{"compound": "Ga2AlAs3", "space_group": "Imm2", "system": "(010) surface, 18.3 Å film", "method": "PBE+D3", "electron affinity (EA) [eV]": 4.1}
{"compound": "rhombohedral TiHfCN", "space_group": "R3m", "system": "(11-20) surface, film 7.9 angstroms in thickness", "method": "DFT-PBEsol", "electron work function [eV]": 3.4}